At the r2SCAN level, cadmium selenide (CdSe) [F-43m, #216] (fully relaxed (111)[11-2] shear deformation) shows a shear modulus (at small strain) of 10.8 GPa.
According to r2SCAN, beryllium (Be) [P6_3/mmc, #194] (fully relaxed (10-10)[-12-10] shear deformation) has a shear modulus (at small strain) of 148 GPa.